Task: estimate the r2SCAN+rVV10 result for one H2O molecule in amorphous GeS2 (at one cell's lowest site, centred 2.44 Å from the nearest atom of the undisturbed glass, closest contact O to Ge 1.91 Å) (remark: not checked against measurements; a learned potential made the glass; bonds of the glass change).
Answer: solution energy (from the free gas, negative if bound) -0.64 eV and zero-point correction to the solution energy 0.05 eV

Q: What does HSE06 on r2SCAN geometries give for Au_i in amorphous Si2N2O (charge 0, mean over cells' lowest sites) (remark: not checked against measurements; a learned potential made the glass; charge or spin leaves the guest in some cells)?
A: The solution energy (against a free Au atom) is -0.20 eV.

Task: estimate the r2SCAN result for the Pd interstitial in TiSi (Pnma) (remark: not checked against measurements).
Answer: solution energy (against bulk Pd) 3.14 eV

Task: estimate the rev-vdW-DF2 on r2SCAN+rVV10 geometries result for one Ne atom in a-InGaZnO4 (at one cell's lowest site, centred 2.09 Å from the nearest atom of the undisturbed glass, closest contact Ne to O 2.42 Å) (remark: not checked against measurements; a learned potential made the glass).
Answer: solution energy (from the free gas, negative if bound) 0.69 eV

Q: What does DD-PBE0 on r2SCAN geometries give for Rh_i in amorphous CaMgSi2O6 (charge +2, Fermi level at mid-gap, mean over cells' lowest sites) (remark: not checked against measurements; a learned potential made the glass)?
A: The solution energy (against a free Rh atom) is -2.60 eV.

Q: What does r2SCAN give for the Br interstitial in RuSi (Pm-3m) (most stable site, Br next to 2 Si and 4 Ru, host Si displaced off the lattice sites, Br taken from HBr with release of H2) (remark: not checked against measurements; the small cell strains the interstitial, raising its energy)?
A: The solution energy (without zero-point energy) is 11.41 eV and the solution energy (with zero-point energy) is 11.43 eV.

Task: estimate the PBEsol on r2SCAN geometries result for W_i in amorphous Ni55W45 (relaxed from the largest voids, mean over sites) (remark: not checked against measurements; a learned potential made the glass).
Answer: solution energy (against bulk W) 1.11 eV and solution energy at the easiest hop's saddle (against bulk W) 3.14 eV

Q: What does RPBE on r2SCAN geometries give for the Rh interstitial in MoN (Pnma) (remark: not checked against measurements; the perfect host can distort, which makes this less sure)?
A: The solution energy (against bulk Rh) is 6.93 eV.

Task: estimate the RPBE on r2SCAN geometries result for Cd on the Mo site in MoC (P-6m2) (remark: not checked against measurements).
Answer: solution energy (against bulk Cd and bulk Mo) 5.37 eV

Task: estimate the optB86b-vdW on r2SCAN geometries result for Be on the Ti site in TiN (Fm-3m) (remark: not checked against measurements).
Answer: solution energy (against bulk Be and bulk Ti) 2.66 eV

Q: What does RPBE on r2SCAN geometries give for Be on the Os site in OsAl (Pm-3m) (rich limits set by the pure elements or spontaneous vacancies, ignoring other compounds) (remark: not checked against measurements)?
A: The solution energy (Os-rich, Be from bulk Be) is 0.70 eV and the solution energy (Al-rich, Be from bulk Be) is -0.03 eV.

Q: What does PBEsol on r2SCAN geometries give for an extra Au atom in organosilicate glass (SiCOH) with CH2 as a quarter of its bridges (charge -1, Fermi level at mid-gap, mean over cells' lowest sites) (remark: not checked against measurements; the glass is a bond-switching model)?
A: The solution energy (against bulk Au) is 2.64 eV and the solution energy (against a free Au atom) is -1.10 eV.

Task: estimate the PBEsol on rescaled r2SCAN geometries result for fluorine trapped by the nitrogen vacancy in V2N (P-31m) (the lowest of the inequivalent N sites, F next to 6 V, including the vacancy's formation, F taken from HF with release of H2, removed N referred to the pure element) (remark: not checked against measurements).
Answer: solution energy (without zero-point energy) 5.12 eV and solution energy (with zero-point energy from r2SCAN) 5.07 eV

Q: What does DD-PBE0 on r2SCAN geometries give for an isolated Co atom dissolved in low-density a-SiO2 (charge +1, Fermi level at mid-gap, mean over cells' lowest sites) (remark: not checked against measurements; the glass is a bond-switching model)?
A: The solution energy (against a free Co atom) is -1.80 eV.

Q: What does PBEsol on r2SCAN geometries give for Bi on W's site in WC (P-6m2) (remark: not checked against measurements)?
A: The solution energy (against bulk Bi and bulk W) is 8.17 eV.

Task: estimate the RPBE on r2SCAN geometries result for Ge on the C site in Mo2C (Pbcn) (remark: not checked against measurements).
Answer: solution energy (against bulk Ge and diamond) 4.28 eV

Task: estimate the r2SCAN result for Pd on the Rh site in RhSi (Pnma) (rich limits set by the pure elements or spontaneous vacancies, ignoring other compounds) (remark: not checked against measurements).
Answer: solution energy (Rh-rich, Pd from bulk Pd) 0.53 eV and solution energy (Si-rich, Pd from bulk Pd) -1.16 eV

Q: What does optB86b-vdW on r2SCAN geometries give for Ge on C's site in Ti3SiC2 (P63/mmc) (remark: not checked against measurements)?
A: The solution energy (against bulk Ge and diamond) is 3.79 eV.

Task: estimate the HSE06 on r2SCAN geometries result for Mn_i in amorphous InGaZnO4 (charge +4, Fermi level at mid-gap, mean over cells' lowest sites) (remark: not checked against measurements; a learned potential made the glass).
Answer: solution energy (against a free Mn atom) -6.39 eV

Q: What does r2SCAN+rVV10 on r2SCAN geometries give for manganese interstitial in hydrogenated silicon nitride glass (SiN:H), 20 at.% hydrogen (charge +3, Fermi level at mid-gap, mean over cells' lowest sites) (remark: not checked against measurements; the glass is a bond-switching model; the guest binds to a flaw of the glass in some cells)?
A: The solution energy (against bulk Mn) is 4.18 eV and the solution energy (against a free Mn atom) is 0.72 eV.

Task: estimate the optB86b-vdW on r2SCAN geometries result for vanadium on the Ta site in TaSi2 (P6_222) (remark: not checked against measurements).
Answer: solution energy (against bulk V and bulk Ta) 0.20 eV

Task: estimate the r2SCAN result for Pt on Al's site in NbAl3 (I4/mmm) (the lowest of the inequivalent sites) (remark: not checked against measurements).
Answer: solution energy (against bulk Pt and bulk Al) -0.55 eV

Task: estimate the optB86b-vdW on r2SCAN geometries result for Au on the Al site in ScAl (Pm-3m) (remark: not checked against measurements).
Answer: solution energy (against bulk Au and bulk Al) -0.42 eV

Task: estimate the optB86b-vdW on r2SCAN geometries result for vanadium on the Si site in NiSi (Pnma) (remark: not checked against measurements).
Answer: solution energy (against bulk V and bulk Si) 1.73 eV